PbIn$_{2}$O$_{4}$ (R$\bar{3}$m, #166) by DFT-LDA → density of states within about 0.2 eV of the Fermi energy 0.144 states/eV per atom
Ti$_{2}$Ag (I4/mmm, #139), +0.75% uniaxial strain along [100] by DFT-LDA → density of states within about 0.2 eV of the Fermi energy 0.715 states/eV per atom, average v$_{F}$ 3.204 10⁵ m/s